InSnBi [No. 62] by PBEsol -> K_0 47 GPa
Si2SeS [P21/m] by r²SCAN+rVV10 -> K_0 38 GPa